Computed values

RPBE run on Ti2Ru5OsAl4 [P-3m1] (remark: −1.19 eV on another face) finished: E_ad of N using RPBE = -0.97 eV
RPBE run on TiW₂Cr₂Co₅Ge₅ [Imm2, no. 44], (010) facet finished: E_ad of N using RPBE = -0.32 eV
RPBE run on Ti₄N₅H [I4, no. 79], (130) facet finished: E_ad of N using RPBE = 1.04 eV
RPBE run on MnFeOs3 [Cmcm], (001) surface, slab: large finished: E_ad of N using RPBE = -0.94 eV, E_ad of O using RPBE = -0.61 eV, RPBE adsorption energy of N relative to that of O = -0.33 eV
RPBE run on MnP-type ZrTe, (101) facet finished: E_ad of N using RPBE = -1.73 eV
RPBE run on ThCu₂Zn₃ [P6/mmm, no. 191], (101̄0) facet finished: E_ad of N using RPBE = -2.09 eV
RPBE run on Ba3ZnO [Pnma], (100) surface finished: E_ad of N using RPBE = -0.76 eV
RPBE run on La12Bi3PdSe8 [C2/m] finished: E_ad of N using RPBE = -0.74 eV
RPBE run on La₃TaN₄ [C2/m, no. 12], (100) facet finished: E_ad of N using RPBE = 0.57 eV
RPBE run on Mo₃Zn [Pm3̄n, no. 223], (100) facet, slab: large finished: E_ad of N using RPBE = -1.58 eV, E_ad of O using RPBE = -1.48 eV, RPBE adsorption energy of N relative to that of O = -0.10 eV
RPBE run on Sc₅GeSe₅ [C2/m, no. 12], (010) facet finished: E_ad of N using RPBE = 0.22 eV
RPBE run on CeRh₃B [Pm3̄m, no. 221], (100) facet finished: E_ad of N using RPBE = -0.62 eV